Calculations on a Sc–vacancy defect pair (ScHf–VO) in monoclinic HfO₂ (charge +2, spin 1/2, on the O site with 3 Hf at a mean 2.08 Å, about C1 symmetry, nucleus: Hf with 6 O at 2.02 to 2.22 Å, 3.61 Å from the atom with the most spin) with r2SCAN on HSE06 geometries yield a spin-up minus spin-down electron count in the atom's Voronoi cell of -0.001 electrons. With DD-PBE0 on HSE06 geometries, we obtain for Sc on Si's site in 3C-SiC in F-43m (3C polytype, charge 0, spin 1/2, about C3v symmetry, nucleus: Si with 4 C at 1.88 Å, 4.53 Å from the atom with the most spin, mean of 3 alike) a spin-up minus spin-down electron count in the atom's Voronoi cell of 0.008 electrons.